Computed values

Na2TlInBr4 [P2/m, monoclinic] by GGA-PBEsol → transverse speed of sound in a polycrystal 1.355 km/s, elastic Debye temperature 144.7 K
Rb2AgIrF6 [Fm-3m] by GLLB-SC → calculated smallest direct gap 3.309 eV
InGaAlSb3 [Cm] by mBEEF → calculated smallest direct gap 0.538 eV
Sr3PN [Cm, monoclinic] by HSE → calculated band gap 1.12 eV
Sc2ZnSb [Amm2], on the lattice of Y2ZnSb by r²SCAN → mean distance to the nearest neighbour 2.942 Å, mean distance from the Sc site to its 7 nearest neighbours 3.144 Å
Mg2PbSiPAs3 [P1, triclinic] by GGA-PBEsol → lowest optical phonon at the zone centre (negative if imaginary) 56.48 cm⁻¹
Zn4InGaO7 [P6_3/mmc, hexagonal], +1% uniaxial strain parallel to [1-100] by r²SCAN → static dielectric constant 10.3
Na2YBiTe3Se [Pm, monoclinic], under biaxial strain of +2% in the (010) plane, other dimensions fixed by HISS → calculated band gap 2.29 eV